We ran r2SCAN meta-GGA on an O atom (bonded to 3 Ga; to 3 Ga and 1 Zn without the defect; 2.98 Å from the defect) at interstitial H (charge -1; as H on metal; nearest metals Zn at 1.7 Å, In at 1.9 Å, Ga at 3.1 Å, Ga at 3.4 Å and Zn at 3.4 Å) in InGaZnO4 (amorphous, low density, 5.53 g/cm³) (remark: not checked against measurements; a learned potential made the glass; usually not the lowest form at this charge; without the cell's charged background, about 0.2 eV higher per unit of positive charge; with the core hole its sign may differ) and found that its O 1s binding energy shift in the initial-state approximation, relative to the O mean in the pristine film is -0.21 eV and its initial-state oxygen 1s core-electron binding energy minus that of the same atom without the defect is -0.26 eV.

When an O atom (bonded to 3 In and 1 Zn; 2.66 Å from the defect) at an O vacancy (charge +2; the missing O was bonded to 3 In and 1 Ga; nearest metals Ga at 2.2 Å, In at 2.3 Å, In at 2.4 Å, In at 2.5 Å and Zn at 3.2 Å) in amorphous phase of In-Ga-Zn-O with 3:1:2 cation stoichiometry is calculated with r2SCAN meta-GGA (remark: not checked against measurements; a learned potential made the glass; without the cell's charged background, about 0.2 eV higher per unit of positive charge; with the core hole its sign may differ), the O 1s binding energy shift in the initial-state approximation, relative to the O mean in the pristine film is 0.49 eV and the initial-state oxygen 1s core-electron binding energy minus that of the same atom without the defect is 0.52 eV.

We ran r2SCAN meta-GGA on an O atom (bonded to 2 In and 1 Ga; to 2 In and 2 Ga without the defect; 3.34 Å from the defect) at an O vacancy (charge +2; the missing O was bonded to 1 In, 2 Ga and 1 Zn; nearest metals Ga at 2.4 Å, Zn at 2.5 Å, In at 2.5 Å, Ga at 2.8 Å and Ga at 3.6 Å) in amorphous In-Ga-Zn oxide (In:Ga:Zn = 1:2:1) (remark: not checked against measurements; a learned potential made the glass; without the cell's charged background, about 0.2 eV higher per unit of positive charge; with the core hole its sign may differ) and found that its O 1s binding energy shift in the initial-state approximation, relative to the O mean in the pristine film is 0.01 eV and its initial-state oxygen 1s core-electron binding energy minus that of the same atom without the defect is -0.18 eV.

We ran r2SCAN meta-GGA on an O atom (bonded to 3 In and 1 Ga; 2.88 Å from the defect) at an O vacancy holding one H (charge +1; as H on metal; the missing O was bonded to 1 In and 2 Ga; nearest metals Ga at 1.8 Å, In at 2.0 Å, Ga at 2.7 Å, Ga at 3.0 Å and In at 3.2 Å) in a-In-Ga-O (cation ratio In:Ga = 1:1) (remark: not checked against measurements; a learned potential made the glass; without the cell's charged background, about 0.2 eV higher per unit of positive charge; with the core hole its sign may differ) and found that its O 1s binding energy shift in the initial-state approximation, relative to the O mean in the pristine film is 0.48 eV and its initial-state oxygen 1s core-electron binding energy minus that of the same atom without the defect is 0.09 eV.

When an O atom (bonded to 1 In and 3 Zn; 2.68 Å from the defect) at interstitial H (charge +1; as a hydroxyl; nearest metals Zn at 2.5 Å, Zn at 2.5 Å, In at 2.6 Å, Zn at 2.7 Å and In at 2.7 Å) in amorphous In-Ga-Zn oxide (In:Ga:Zn = 1:1:4) is calculated with r2SCAN meta-GGA (remark: not checked against measurements; a learned potential made the glass; includes a lasting rearrangement of the glass; without the cell's charged background, about 0.2 eV higher per unit of positive charge; with the core hole its sign may differ), the O 1s binding energy shift in the initial-state approximation, relative to the O mean in the pristine film is -0.22 eV and the initial-state oxygen 1s core-electron binding energy minus that of the same atom without the defect is -0.02 eV.

When an O atom (bonded to 3 In and 1 Zn; 3.45 Å from the defect) at an O vacancy (charge +2; the missing O was bonded to 1 In and 3 Zn; nearest metals Zn at 2.0 Å, Zn at 2.2 Å, Zn at 2.5 Å, In at 2.6 Å and Zn at 3.4 Å) in amorphous In-Zn oxide (In:Zn = 1:1) is calculated with r2SCAN meta-GGA (remark: not checked against measurements; a learned potential made the glass; without the cell's charged background, about 0.2 eV higher per unit of positive charge; with the core hole its sign may differ), the O 1s binding energy shift in the initial-state approximation, relative to the O mean in the pristine film is 0.77 eV and the initial-state oxygen 1s core-electron binding energy minus that of the same atom without the defect is 0.32 eV.

We ran r2SCAN meta-GGA on an O atom (of a hydroxyl; neighbours Zn at 2.01 Å (which has 4 O), In at 2.14 Å (6 O), In at 2.54 Å (6 O); H at 0.981 Å; 0.98 Å from the defect) at interstitial H (charge -1; as a hydroxyl; nearest metals Zn at 2.5 Å, In at 2.7 Å, Zn at 2.7 Å, In at 3.0 Å and Ga at 3.1 Å) in amorphous phase of In-Ga-Zn-O with 2:2:1 cation stoichiometry (remark: not checked against measurements; a learned potential made the glass; metals trap two of the electrons, and in HSE06 such forms are almost never as stable as charge +1; without the cell's charged background, about 0.2 eV higher per unit of positive charge; with the core hole its sign may differ) and found that its O 1s binding energy shift in the initial-state approximation, relative to the O mean in the pristine film is 0.78 eV and its initial-state oxygen 1s core-electron binding energy minus that of the same atom without the defect is 1.68 eV.

We ran r2SCAN meta-GGA on an O atom (bonded to 1 In, 1 Ga and 2 Zn; 3.55 Å from the defect) at interstitial H (charge +1; as a hydroxyl; nearest metals Ga at 2.4 Å, In at 2.6 Å, In at 2.6 Å, Zn at 2.7 Å and Zn at 2.9 Å) in amorphous In-Ga-Zn oxide (In:Ga:Zn = 1:3:6) (remark: not checked against measurements; a learned potential made the glass; without the cell's charged background, about 0.2 eV higher per unit of positive charge; with the core hole its sign may differ) and found that its O 1s binding energy shift in the initial-state approximation, relative to the O mean in the pristine film is 0.74 eV and its initial-state oxygen 1s core-electron binding energy minus that of the same atom without the defect is 0.38 eV.

When an O atom (bonded to 2 In and 1 Ga; 2.76 Å from the defect) at an O vacancy holding one H (charge +1; as H on metal; the missing O was bonded to 1 In and 2 Ga; nearest metals Ga at 1.7 Å, In at 2.2 Å, Ga at 2.4 Å, Ga at 2.7 Å and Ga at 3.5 Å) in a-In-Ga-O (cation ratio In:Ga = 3:1) is calculated with r2SCAN meta-GGA (remark: not checked against measurements; a learned potential made the glass; without the cell's charged background, about 0.2 eV higher per unit of positive charge; with the core hole its sign may differ), the O 1s binding energy shift in the initial-state approximation, relative to the O mean in the pristine film is 0.04 eV and the initial-state oxygen 1s core-electron binding energy minus that of the same atom without the defect is 0.28 eV.